At the r²SCAN level, an O atom (neighbours Zn at 2.00 Å (which has 4 O), Zn at 2.15 Å (3 O), In at 2.15 Å (5 O), In at 2.25 Å (5 O); 2.05 Å from the defect) at an O vacancy holding one H (charge -1; as H on metal; the missing O was bonded to 2 In and 1 Zn; nearest metals In at 2.0 Å, In at 2.1 Å, Zn at 2.7 Å, Zn at 3.5 Å and In at 3.6 Å) in low-density amorphous structure of InGaZnO$_{4}$ at 5.53 grams per cubic centimetre (remark: such values missed their lab check; a learned potential made the glass; it may ionize in a larger cell; metals trap two of the electrons, and in HSE06 such forms are almost never as stable as charge +1) shows a ¹⁷O QCC (C_Q) of -2.93 MHz and an EFG asymmetry parameter η of 0.28.